Computed values

1. Mo2V3B6 in Cmmm, (010) slab: r2SCAN meta-GGA workfunction 4.69 eV
2. In2Se2S in I41md: r2SCAN meta-GGA magnetic moment per atom 0.00 Bohr magnetons per atom